First-principles data

Within r²SCAN, Ga$_4$InP$_2$Sb$_3$ (space group I$\bar{4}$m2, No. 119) is found to have a wavenumber of the lowest-lying optical phonon at the Brillouin zone centre (negative if imaginary) of 33.91 cm^-1. Within rVV10, Ca$_2$ClFAt$_2$ (space group P$\bar{4}$m2, No. 115) (remark: doubtful: the cell and its end members may not have kept one structure) is found to have an energy of mixing ΔE$_{mix}$ (reference states: CaFAt and CaClAt, both in space group P4/nmm) of 93.07 meV/atom. PdPtSi (space group F$\bar{4}$3m, No. 216) was studied in PBEsol, where its formation energy equals -0.73 eV atom⁻¹. In the lab, In2S3 (β, I41/amd) shows a smallest direct gap of 2.03 eV (300 K, optical). Within evGW0@r2SCAN, In$_2$S$_3$ (space group Pbcn, No. 60) is found to have a calculated lowest direct band-gap energy E$_{dir}$ of 1.472 eV.